Calculations on a parallel-plate capacitor of wurtzite-type Al₀.₆₇Sc₀.₃₃N(0001) with both Mo(110) plates grounded (8 cation planes thick, ordered alloy with zigzag chains of the rarer cation, bcc Mo strained to fit the film, single domain, with Ti in place of the metal of the electrode's first plane at its top interface, polarized away from the top interface) with RPBE on r²SCAN+rVV10 geometries (remark: not checked against measurements) yield an out-of-plane electric field E_film (negative if opposed to the polarization P) of 5.1 MV/cm.

Calculations on a slab model of the monoclinic HfO₂ (111) surface (P21/c, free-standing, 6 cation layers) (unpassivated, 49 Å² cell containing 2 Gd_Hf and 1 oxygen vacancy, dopants in the second cation layer from the surface) with one-shot HSE06 on r²SCAN+rVV10 orbitals and geometries (remark: the same calculation in r2SCAN+rVV10 missed its lab check) yield a dopant segregation energy ΔE_seg from the slab centre (negative when favoured) of -0.619 eV per Gd.

Calculations on Cl on Se's site next to In on Zn's site in zinc-blende ZnSe [F-43m] (charge 0, Cs symmetry, local vibrational mode: the only one) with HSE06 at r²SCAN's lattice (remark: the structure may be metastable in r2SCAN) yield a harmonic vibrational frequency (64-site supercell, single k-point) of 270 cm-1.

With PBEsol + Landauer transport, we obtain for the Mn-doped (21-31) twin boundary in hcp Ru (substituted for Ru, areal solute concentration 1.07 atoms/nm²) (remark: the same calculation in r2SCAN missed its lab check on pure metals' clean boundaries; what a magnetic solute adds depends strongly on the functional; may not be converged) a spin-up areal resistance of 1.55 fΩ m² and a spin-down resistance-area product of 1.59 fΩ m².

With r2SCAN, we obtain for hydrogen interstitial (H_i) in a-In-W-Zn-O with In:W:Zn = 3:1:2 (charge -1 (hydroxyl), O–Zn bond lengths 1.93, 2.04 and 2.14 Å, H to next O 1.56 Å) (remark: a learned potential made the glass; this method's wavenumbers just missed their lab check) a harmonic O–H stretch wavenumber of 2626 cm-1, an oxygen–hydrogen bond length of 1.020 Å and a Bader charge on H of 0.62 e.

Calculations on the reaction O-SiH2(NEt2)* + H2O → O-SiH(NEt2)(OH)* + H2 (co-reactant's ligand exchange; following O-H* + SiH2(NEt2)2 → O-SiH2(NEt2)* + HNEt2; the grafted Si is bonded to one O of the surface) on α-cristobalite SiO₂(101) with a single-silanol surface concentration of 4.9 × 10¹⁴ cm⁻² (cell area 1.63 nm²) with transition-state theory on r²SCAN+rVV10 (remark: this method missed its lab check on barriers; a higher saddle may lie on the way) yield a log10 of the rate constant (s⁻¹) for reaction from the adsorbed state at 300 °C of 0.0 and a log10 of the rate constant (s⁻¹) for reaction from the adsorbed state at 400 °C of 1.7.

With r²SCAN+rVV10, we obtain for the MgO(100)-supported Bi_3 cluster (bare support) (unreacted with the surface) (remark: this method missed its lab check; the heaped form may be barely stable, or a saddle; the flat form isn't level) an energy change on going from the flat-lying to the heaped or upright form of 0.48 eV.

With ωB97M-V//ωB97X-D3(BJ), we obtain for the gas-phase dissociation SMe⁺ (rearranged) → CH3 + S⁺ (parent molecule: methanethiyl radical) (remark: not checked against measurements) a ΔE of dissociation at 0 K of 5.70 eV.

With r2SCAN, we obtain for the (100) surface of BaZrO3 [Pm-3m] (cubic perovskite structure, 16.8 Å slab, relaxed in the 1×1 cell, cut between atomic planes 2.10 Å apart, with Zr and O outermost on one side and Ba and O on the other, on the side cut with Ba and O outermost, for the outermost O atom) (remark: may depend on the slab's thickness) an outward displacement from the ideal bulk position of -0.02 Å, a magnitude of the lateral shift from the unrelaxed bulk position of 0.00 Å, a Bader charge of -1.43 e and a minimum O-Zr distance of 2.04 Å.

With HISS, we obtain for an N dangling bond (backed by two Si) near the interface of Si3N4 on the polar faces of GaN (5.4 Å into the amorphous Si3N4 from interface 1, the Ga face, (0001), of GaN against Si3N4) (remark: one site in one model; the same calculation in HSE06 missed its lab check) an E(+1/0) − EV, with EV of GaN of 1.91 eV and an E(0/-1) − EV, with EV of GaN of 2.21 eV.

Calculations on bond scission SiH₃CH₃* → SiH₂CH₃* + H* on Ru/Si-terminated CsCl-structure RuSi(110) bearing 3.1 coadsorbed PF₃ per nm² (supercell area of 0.97 nm²) with RPBE//rev-vdW-DF2 yield an Ea,rev (from separately adsorbed products) of 0.39 eV, a saddle-point energy with respect to the gaseous reactant of 0.00 eV and a change in transition-state energy from the clean surface, with both energies relative to the gas of 0.48 eV.

Calculations on a C atom (bonded to 3 H and C; one of 12 alike) of intact adsorbed Hf(OtBu)4 on hydroxylated monoclinic HfO2(-111), with 2.3 terminal OH and 2.3 bridging OH per nm² (coverage 0.57 per nm²) with r²SCAN+rVV10 yield a C–H bond length of 1.09 Å, a C-C bond distance of 1.52 Å and a vertical offset Δz from the highest non-H atom of the pre-adsorption surface of 1.7 Å.